Task: estimate the PBE+D3(BJ) result for alpha-BiI (initial space group C2/m, form 2).
Answer: ΔHf -0.5 eV per atom

Task: estimate the GGA-PBEsol result for GdAgOSe (I41md).
Answer: ΔHf -1.5 eV per atom

Q: What does GGA-PBEsol give for TaVLi2O6 (#146) (remark: doubtful: it includes the strain energy of another functional's geometry)?
A: The ΔHf is -2.5 eV per atom.

Task: estimate the SevenNet-l3i5 (machine-learned potential) result for PdNi3Ge2Si2 (Pm).
Answer: ΔHf -0.4 eV per atom

Task: estimate the WC result for MoNb3Ti2N6 (#8) (remark: doubtful: it includes the strain energy of another functional's geometry).
Answer: ΔHf -1.5 eV per atom

Task: estimate the GGA-PBE result for Pb2TiNbO6 (P4/mmm) (remark: doubtful: it includes the strain energy of another functional's geometry).
Answer: ΔHf -2.1 eV per atom

Q: What does PBE+U give for MnSbO4 (#20)?
A: The ΔHf is -1.9 eV per atom.

Task: estimate the PET-MAD-S 1.6 (machine-learned potential) result for CuAg2Br3 (#164).
Answer: ΔHf -0.4 eV per atom

Task: estimate the GGA-PBEsol result for YGdO3 (P3m1).
Answer: ΔHf -3.6 eV per atom

Q: What does GGA-PBE give for AlIn5P6 (#115) (remark: doubtful: it includes the strain energy of another functional's geometry)?
A: The ΔHf is -0.3 eV per atom.

Task: estimate the DFT-LDA result for a sheet of WIn6SSe4 (remark: doubtful: it includes the strain energy of another functional's geometry).
Answer: ΔHf -0.1 eV per atom

Q: What does DFT-LDA give for AlCuCoRu (#216) (remark: doubtful: it includes the strain energy of another functional's geometry)?
A: The ΔHf is -0.1 eV per atom.

Task: estimate the GGA-PBEsol result for BiInRh2Sm (#107).
Answer: ΔHf -0.4 eV per atom

Q: What does vdW-DF-cx give for L10 NiFe?
A: The ΔHf is -0.1 eV per atom.

Task: estimate the r2SCAN+D3(BJ) result for Mo2S3Se (#156).
Answer: ΔHf -1.0 eV per atom

Task: estimate the PET-MAD-S 1.6 (machine-learned potential) result for HfS2 (P42/nmc).
Answer: ΔHf -1.6 eV per atom

Task: estimate the PBE+U result for TlNiOF3 (#4).
Answer: ΔHf -1.8 eV per atom

Task: estimate the PET-MAD-S 1.6 (machine-learned potential) result for SnSi4C5 (P3m1).
Answer: ΔHf 0.0 eV per atom

Task: estimate the DFT-LDA result for Li3AlAs2Mo2O14 (#2) (remark: doubtful: it includes the strain energy of another functional's geometry).
Answer: ΔHf -2.2 eV per atom

Q: What does PET-OMat-S (machine-learned potential) give for AgInS2 (P3m1)?
A: The ΔHf is -0.4 eV per atom.

Task: estimate the GGA-PBEsol result for VPbNSb (#156).
Answer: ΔHf -0.3 eV per atom

Task: estimate the GGA-PBE result for Mg2GeTiO6 (#9).
Answer: ΔHf -2.5 eV per atom

Q: What does r2SCAN+rVV10 give for BiSnCuAu (#156) (remark: doubtful: it includes the strain energy of another functional's geometry)?
A: The ΔHf is 0.0 eV per atom.

Task: estimate the PET-OMAD-S+D3(BJ) (machine-learned potential) result for GaInS2 (#187).
Answer: ΔHf -0.6 eV per atom

Q: What does GGA-PBE give for NbO2 (#141)?
A: The ΔHf is -2.5 eV per atom.
Experiment gives NbO2 (I) a formation enthalpy of -794.96 kJ/mol (single crystal, 298.15 K, oxygen bomb calorimetry).

Task: estimate the GGA-PBE result for NbVO4 (#115).
Answer: ΔHf -2.4 eV per atom

Task: estimate the rev-vdW-DF2 result for NbW2TiSi4 (#25).
Answer: ΔHf -0.2 eV per atom

Q: What does PET-MAD-S 1.6 (machine-learned potential) give for In6P5As (#21)?
A: The ΔHf is -0.4 eV per atom.

Task: estimate the rev-vdW-DF2 result for PdSe2 (#61).
Answer: ΔHf -0.3 eV per atom

Q: What does GGA-PBEsol give for MoZrN2 (#164)?
A: The ΔHf is -1.0 eV per atom.

Task: estimate the r2SCAN meta-GGA result for InScN2 (#166) (remark: doubtful: it includes the strain energy of another functional's geometry).
Answer: ΔHf -1.1 eV per atom

Q: What does DFT-LDA give for trigonal IrTe2 (remark: doubtful: it includes the strain energy of another functional's geometry)?
A: The ΔHf is -0.1 eV per atom.